DFT results

| compound | symmetry | method | remark | second-harmonic coefficient (d32) [pm/V] | second-harmonic coefficient (d31) [pm/V] | second-harmonic coefficient (d33) [pm/V] |
|---|---|---|---|---|---|---|
| NaLa(CO3)2 | #26 | r2SCAN | signs depend on the cell's orientation | -2.17 | 1.53 | 0.18 |